{"compound": "amorphous HfO2 with 6.7 F per nm²", "system": "reaction Ru(tmm)(CO)3 → Ru(tmm)(CO)2* + CO (Ru(tmm)(CO)3 = tricarbonyl(trimethylenemethane)ruthenium) at a full inhibitor layer of butanethiol (bound by BuSH + F* → C4H9S* + HF; 4.2 per nm²), 1.19 nm² cell", "method": "HSE06-D3(BJ)//r2SCAN+rVV10", "remark": "not checked against measurements; a surface atom is drawn up, over an unknown barrier; one patch of a glass that a learned potential made; the slab has a lower form", "reaction energy (from the separated reactants to the adsorbed products) [eV]": 2.37, "reaction energy (from the separated reactants to the separated products) [eV]": 2.38}
{"compound": "clean TiN(100)", "system": "reaction C12H28NSi* + H2 → SiMe2(nOct)(NMe2) + H* at a full inhibitor layer of (dimethylamino)dimethyl(octyl)silane (bound by SiMe2(nOct)(NMe2) → SiC12H28N* + ½ H2; 1.1 per nm²), 1.78 nm² cell", "method": "r2SCAN+rVV10", "remark": "this method missed its lab check on layers' densities and losses; the reference surface relaxed to a lower form", "reaction energy (from the separated reactants to the adsorbed products) [eV]": -0.58, "reaction energy (from the separated reactants to the separated products) [eV]": 1.63, "desorption energy of the gaseous product [eV]": 2.21}
{"compound": "a-SiO2 slab with 4.1 surface OH per nm²", "system": "reaction O-[C3H9Si]* + Y(MeCp)3 → O-Y(MeCp)2* + [C3H9Si]MeCp (Y(MeCp)3 = tris(methylcyclopentadienyl)yttrium) at a full inhibitor layer of (dimethylamino)trimethylsilane (bound by SiMe3(NMe2) + H* → SiC3H9* + C2H7N; 2.8 per nm²), 1.45 nm² cell", "method": "r2SCAN+rVV10", "remark": "not checked against measurements; a spectator ligand has slipped on or left its metal; one patch of a glass that a learned potential made; the slab has a lower form", "reaction energy (from the separated reactants to the adsorbed products) [eV]": 2.37}